| crystal | space group | theory | permittivity at 633 nm (ε1) | permittivity at 633 nm (ε2) |
|---|---|---|---|---|
| Ca2Cu2As3 | Cmcm | r²SCAN | 7.5 | 3.7 |